| crystal | system | functional | remark | result |
|---|---|---|---|---|
| amorphous SiO₂ with a surface OH density of 4.1 nm⁻² | loss peak (mostly the O-H stretch of hydrogen-bonded OH bonded to Si; the higher in wavenumber of 2 such) in the infrared difference spectrum (after less before, reacting groups only, field normal to the surface, 20 cm-1 line width) of the step O-H* + O-Hf(C5H5)(NMe2)2* → (O)2Hf(C5H5)(NMe2)* + HNMe2 (earlier: HfCp(NMe2)3 binds at O-H and loses NMe2 as HNMe2), 1.5 nm² surface cell | r2SCAN+rVV10 | such values missed their lab check in r2SCAN+rVV10; one small patch, and a learned potential made the glass; the product may have lower forms | harmonic wavenumber 3534 cm-1 |
| amorphous phase of In-Ga-Zn-O with 1:3:2 cation stoichiometry | Ga atom (neighbours O at 1.86, 1.88, 1.88 and 1.94 Å; nearest metal Ga at 3.04 Å; 3.99 Å from the defect) at an O vacancy with one H 3.6 Å away (charge 0; as H on metal; the missing O was bonded to 1 Ga and 3 Zn; the metals nearest to the vacant site are Zn at 1.4 Å, Ga at 1.8 Å, Ga at 3.2 Å, Zn at 3.4 Å and Ga at 3.6 Å) | LAK on r2SCAN geometries | a learned potential made the glass; this form is never the stable one in HSE06 | net s spin on the atom (in its PAW sphere) 0.002 electrons; net p spin on the atom (in its PAW sphere) 0.002 electrons; net d spin on the atom (in its PAW sphere) 0.000 electrons |